DFT results

- AuBr [P42/ncm], -4.5% uniaxial strain along [100], other dimensions held: PBE+D3(BJ) minimum optical phonon frequency ω_min at the Γ point (imaginary modes negative) 22.99 cm^-1
- In3P2As [I-4m2, tetragonal]: DFT-PBE minimum optical phonon frequency ω_min at the Γ point (imaginary modes negative) 53.07 cm^-1